[PBE] AgLiNb2O6 [R3, #146]: calculated minimum vertical band gap = 2.367 eV
[rev-vdW-DF2] 3R-tungsten disulphide, -1% isotropic strain within the (10-10) plane: calculated minimum vertical band gap = 1.920 eV; vs observed: unstrained WS2 (3R, R3m): smallest direct gap = 2.06 eV (77 K, A exciton transition energy, exciton binding not added)
[HSEsol] CsGeI2Br [Pmmm], at 0.5 GPa: calculated minimum vertical band gap = 2.343 eV
[HSE06@PBE] CdZrO3 (cadmium zirconate) [R3c, #161]: calculated minimum vertical band gap = 4.156 eV